crystal; system; functional; remark; result
cubic yttrium sesquioxide; Y-site Ge, most stable configuration of each charge state; HSE; not checked against measurements; "hydrostatic strain-induced shift in formation energy for charge state q = -1 at ΔV/V = -1.5%, with E_F at the valence band maximum 78 meV; hydrostatic strain-induced shift in formation energy for charge state q = -1 at ΔV/V = +1.5%, with E_F at the valence band maximum -87 meV; strain-induced change in formation energy of the defect in charge state -1 with the Fermi level at the valence band maximum, most favourable orientation, (001) biaxial strain of -2% -6 meV; strain-induced change in formation energy of the defect in charge state -1 with the Fermi level at the valence band maximum, most favourable orientation, (001) biaxial strain of +2% -247 meV; change in defect formation energy at -1% strain under uniaxial stress along [110] for charge state -1, most favorable orientation, Fermi level at the VBM -17 meV; change in defect formation energy at +1% strain under uniaxial stress along [110] for charge state -1, most favorable orientation, Fermi level at the VBM -51 meV"
amorphous Si2N2O (1.7 NH2/nm², 3.4 OH/nm², 3.4 NH/nm²); reaction O-H* + Hf(NEtMe)4 → O-Hf(NEtMe)3* + HNEtMe (Hf(NEtMe)4 = tetrakis(ethylmethylamido)hafnium), 1.18 nm² surface unit cell; r2SCAN+rVV10; "its edge-sharing tetrahedra may be unusually reactive; one patch of a glass that a learned potential made; the slab has a lower form"; Hf–O bond length of the newly formed bond in the product 1.98 Å
gas-phase reaction ZrCp2(OtBu)2 → ZrCp2(OtBu) + OtBu; -; a collision-limit estimate on PBE0-D3(BJ); not checked against measurements; "log10 of the upper limit to the high-pressure-limit rate constant (s⁻¹) at 200 °C -21.2; log10 of the upper limit to the high-pressure-limit rate constant (s⁻¹) at 300 °C -13.9; log10 of the upper limit to the high-pressure-limit rate constant (s⁻¹) at 400 °C -8.7"
wurtzite-structure AlN containing 8.33 at.% calcium and 8.33 at.% hafnium relative to total cations; (0001) film, +1% epitaxial strain, one Al40Ca4Hf4N48 SQS supercell; r2SCAN+rVV10; not checked against measurements; "cell parameter a 3.235 Å; lattice parameter c 5.002 Å"